According to DFT (r2SCAN), YMg$_{2}$Sn [P4/mmm] has an average Bader volume of Y of 19.1 Å^3, an average Bader volume of Mg of 14.8 Å^3 and an average Bader volume of Sn of 46.9 Å^3. According to DFT (r2SCAN), Y$_{6}$PtS$_{5}$ [C2/m] has an interband contribution to ε$_{2}$ at 0.5 eV of 47, an interband contribution to ε$_{2}$ at 0.75 eV of 38, an interband contribution to ε$_{2}$ at 1 eV of 30, an interband contribution to ε$_{2}$ at 1.25 eV of 24, an interband contribution to ε$_{2}$ at 1.5 eV of 19 and an interband contribution to ε$_{2}$ at 2 eV of 10. At the DFT (r2SCAN) level, Gd2AgAl3 [R-3m] shows a formation energy from the elements of -0.50 eV per atom. At the DFT (r2SCAN) level, Sr$_{2}$ZnIn [Fm-3m] shows an interband contribution to ε$_{2}$ at 3 eV of 4.4 and an interband contribution to ε$_{2}$ at 5 eV of 5.9. At the DFT (r2SCAN) level, MoFe$_{14}$Ge [Cmmm] shows an average volume per atom of 12.1 Å^3/atom. According to DFT (r2SCAN), AgTcF$_{5}$ [C2/c] has a distance to the convex hull of 11 meV atom⁻¹, a cohesive energy of 4.01 eV per atom and a calculated density of 4.57 g/cm3. According to r²SCAN + spin-orbit coupling, Sr$_{4}$SbAsI$_{2}$ [P2/m] has a valence-band spin-splitting energy of 0.00 meV, a valence-band spin-splitting strength α$_{v}$ of 0.00 eV Å, a conduction-band spin splitting Δ$_{c}$ of 0.00 meV and a k-linear conduction-band spin-splitting coefficient of 0.00 eV Å. At the hybrid DFT (HSE06) level, RbCaVF6 [Imma] shows a calculated VBM–CBM gap of 3.63 eV. At the DFT (r2SCAN) level, Ba$_{4}$Au$_{3}$S [Pm] shows an electron occupation of the 5p subshell per barium atom of 6.0, a band center ε_5p − E$_{F}$ of occupied Ba states of -14.38 eV, an electron occupation of the 5d subshell per gold atom of 9.8, a band center ε_5d − E$_{F}$ of occupied Au states of -4.71 eV, an electron occupation of the 3p subshell per sulfur atom of 5.5 and a band center ε_3p − E$_{F}$ of occupied S states of -3.38 eV. According to r²SCAN+rVV10, TlGdTe2 [R-3m] has a distance to the convex hull of 0.0 meV atom⁻¹, a cohesive energy of 4.13 eV per atom, a calculated density of 7.40 g/cm3 and an E$_{form}$ (SOC) of -1.180 eV per atom. As measured, it has a density of 7.26 g/cm³ (α-NaFeO2 type, X-ray density). According to r²SCAN+rVV10, PtTe [R-3m] has an average Bader volume of Pt of 19.5 Å^3 and an average Bader volume of Te of 29.0 Å^3. At the DFT (r2SCAN) level, SnReF6 [Fm-3m] shows an average electron effective mass of 14.00 m_0. At the r²SCAN+rVV10 level, C$_{5}$H$_{5}$N$_{3}$O [P2$_{1}$/c] shows a density-of-states mass of conduction electrons of 1.5 m_0, a 300 K effective density of conduction-band states N$_{C}$ of 4.4e+19 cm^-3, an energy offset of the second conduction band from the first of 0.17 eV, an effective hole mass of 11 m_0, a m$_{h}$* (DOS) of 13 m_0 and a N$_{V}$ (300 K) of 1.2e+21 cm^-3. At the r²SCAN+rVV10 level, Hg$_{3}$Ta$_{2}$(SO$_{4}$)F$_{10}$ [Fdd2] shows an average volume per atom of 15.6 Å^3/atom. At the r²SCAN+rVV10 shifted to the HSE06 gap level, Rb$_{2}$NaAgBr$_{4}$ [Imma] shows a n$_{∞}$ of 1.75, an optical dielectric constant of 3.06, a refractive index at 589 nm of 1.78, a long-wavelength birefringence of 0.016, a birefringence Δn at 589 nm of 0.019 and an Abbe coefficient of 32. At the r²SCAN+rVV10 level, PtTeS [C2/m] shows an orbital-resolved DOS at E$_{F}$ for Pt 5d (eV⁻¹ per Pt atom) of 0.17, an orbital-resolved DOS at E$_{F}$ for Te 5s (eV⁻¹ per Te atom) of 0.015, an orbital-resolved DOS at E$_{F}$ for Te 5p (eV⁻¹ per Te atom) of 0.17 and an orbital-resolved DOS at E$_{F}$ for S 3p (eV⁻¹ per S atom) of 0.18.